[r2SCAN] Zr₃Ti₃SiAs₂ (10-10) [No. 189], 17.9-Å-thick slab: DOS within ~0.2 eV of EF = 0.658 states/eV per atom
[r2SCAN] Zr₆GaBi [No. 200], Hg_{Ga} center, 1 of 4 replaced: lattice parameter a = 5.611 angstrom, average distance from the dopant site to its 12 nearest neighbors = 3.175 angstrom, relative variation of the volume per atom = 0.604 %
[r2SCAN] MgB₄ (magnesium tetraboride) [No. 62], Br_{B} center (5-fold site), 1 of 32 replaced: energy of substitution = 5.42 eV
[r2SCAN] BaSrSi₄ [No. 10]: DOS within ~0.4 eV of EF = 0.218 states/eV per atom, arithmetic mean of the Voigt and Reuss shear moduli = 42.08 GPa, polycrystalline Young's modulus (Hill) = 101.9 GPa, ΔH_mix relative to BaSi₂ (P-3m1) and SrSi₂ (P-3m1) = 5.074 meV/atom, polycrystalline Poisson's ratio ν (Hill average) = 0.210, polycrystalline longitudinal sound velocity = 5.495 km s⁻¹